First-principles data

Within DFT (r2SCAN), the (10-10) surface of CsMnBr3 in P63/mmc (13.1 Å film) (remark: not the ground state) is found to have a magnetic moment per atom of 1.00 μ_B/atom. The (11-20) surface of MgLa2MnO6 in R-3 (8.2 Å film) was studied in r2SCAN+rVV10, where its magnetic moment per atom equals 0.30 μ_B/atom. monoclinic Mn2Ag2AlS6(010) in C2/m, No. 12 (5.1 Å thick layer) was studied in DFT-PBEsol, where its magnetic moment per atom equals 0.60 μ_B/atom. orthorhombic CrIrCo2 in Cmcm, No. 63 was studied in DFT (r2SCAN) (remark: doubtful), where its magnetic moment per atom equals 0.25 μ_B/atom.